Computed values

marcasite-type P2Ru (space group Pnnm), point defect Rh_Ru, 1 in 8 by PBE => substitution energy 0.2 eV